First-principles data

With r²SCAN, we obtain for hexagonal AlZnZr in P-6m2 a wavelength (dip in reflectance) of 420 nm and a reflectance (dip in reflectance) of 41 %. With r²SCAN, we obtain for cubic AuBa4 in Pm-3m a wavelength (dip in reflectance) of 460 nm and a reflectance (dip in reflectance) of 54 %. With r²SCAN, we obtain for CaYMgGa in F-43m a wavelength (dip in reflectance) of 740 nm and a reflectance (dip in reflectance) of 50 %. Calculations on hexagonal InNi3Mg2 in P63/mmc with r²SCAN yield a wavelength (dip in reflectance) of 420 nm and a reflectance (dip in reflectance) of 47 %. Calculations on tetragonal AgCu3Sr2Sb4 in P-4m2 with r²SCAN yield a wavelength (dip in reflectance) of 660 nm and a reflectance (dip in reflectance) of 31 %. Calculations on monoclinic Al8Pd2La in C2/m with r²SCAN yield a wavelength (dip in reflectance) of 510 nm and a reflectance (dip in reflectance) of 57 %. Calculations on tetragonal InMg3Sr4 in P4/mmm with r²SCAN yield a wavelength (dip in reflectance) of 670 nm and a reflectance (dip in reflectance) of 55 %. Calculations on orthorhombic AlGa2Rh in Cmcm with r²SCAN yield a wavelength (dip in reflectance) of 670 nm and a reflectance (dip in reflectance) of 49 %. Calculations on hexagonal AuPtSr2P2 in P-6m2 with r²SCAN yield a wavelength (dip in reflectance) of 660 nm and a reflectance (dip in reflectance) of 32 %. Calculations on trigonal BaSi2 in P-3m1 with r²SCAN yield a wavelength (dip in reflectance) of 430 nm and a reflectance (dip in reflectance) of 38 %. With r²SCAN, we obtain for rhombohedral Ga4Cu2NiY in R-3m a wavelength (dip in reflectance) of 710 nm and a reflectance (dip in reflectance) of 46 %. With r²SCAN, we obtain for tetragonal Cu3La4O4S4 in I-42m a wavelength (dip in reflectance) of 620 nm and a reflectance (dip in reflectance) of 16 %. Calculations on tetragonal Ga2In2La in I4/mmm with r²SCAN yield a wavelength (dip in reflectance) of 630 nm and a reflectance (dip in reflectance) of 57 %. Calculations on orthorhombic Sn6Au2Ir in Immm with r²SCAN yield a wavelength (dip in reflectance) of 410 nm and a reflectance (dip in reflectance) of 53 %. With r²SCAN, we obtain for orthorhombic Al2CuBa in Cmcm a wavelength (dip in reflectance) of 740 nm and a reflectance (dip in reflectance) of 46 %. Calculations on orthorhombic SnPt2Ba2 in Immm with r²SCAN yield a wavelength (dip in reflectance) of 740 nm and a reflectance (dip in reflectance) of 44 %. With r²SCAN, we obtain for cubic ordered ScSe0.25S0.75 in Pm-3m a wavelength (dip in reflectance) of 420 nm and a reflectance (dip in reflectance) of 2 %. With r²SCAN, we obtain for tetragonal Cd2AuPtLa in I4mm a wavelength (dip in reflectance) of 460 nm and a reflectance (dip in reflectance) of 38 %. Calculations on Y3Pd20Ge6 in Fm-3m with r²SCAN yield a wavelength (dip in reflectance) of 530 nm and a reflectance (dip in reflectance) of 43 %. With r²SCAN, we obtain for hexagonal SnRhTi in P-62m a wavelength (dip in reflectance) of 430 nm and a reflectance (dip in reflectance) of 51 %. Calculations on Ba2Ni in P63mc with r²SCAN+rVV10 yield a wavelength (dip in reflectance) of 400 nm and a reflectance (dip in reflectance) of 48 %. With r²SCAN, we obtain for hexagonal Ni5Pu in P6/mmm a wavelength (dip in reflectance) of 690 nm and a reflectance (dip in reflectance) of 61 %. Calculations on orthorhombic AlNi2Mg2 in Immm with r²SCAN yield a wavelength (dip in reflectance) of 400 nm and a reflectance (dip in reflectance) of 48 %. With r²SCAN, we obtain for ScHfNi2Sn2 in P3m1 a wavelength (dip in reflectance) of 390 nm and a reflectance (dip in reflectance) of 42 %. Calculations on Heusler GaTiNi2 in Fm-3m with r²SCAN yield a wavelength (dip in reflectance) of 480 nm and a reflectance (dip in reflectance) of 44 %. Calculations on tetragonal GaRh4Ti5 in P4/mmm with r²SCAN yield a wavelength (dip in reflectance) of 540 nm and a reflectance (dip in reflectance) of 45 %. Calculations on tetragonal Ga3AuRu2 in P4/mmm with r²SCAN yield a wavelength (dip in reflectance) of 410 nm and a reflectance (dip in reflectance) of 41 %. Calculations on orthorhombic RhNb in Pmma with r²SCAN yield a wavelength (dip in reflectance) of 460 nm and a reflectance (dip in reflectance) of 54 %. With r²SCAN, we obtain for ScNi2Si in P63/mmc a wavelength (dip in reflectance) of 400 nm and a reflectance (dip in reflectance) of 37 %. Calculations on cubic Sn2Co in Fm-3m with r²SCAN yield a wavelength (dip in reflectance) of 430 nm and a reflectance (dip in reflectance) of 37 %. Calculations on cubic NbBaO3 with r²SCAN yield a wavelength (dip in reflectance) of 530 nm and a reflectance (dip in reflectance) of 0.0 %. With r²SCAN, we obtain for MgIr4B4 in P42/n a wavelength (dip in reflectance) of 510 nm and a reflectance (dip in reflectance) of 42 %.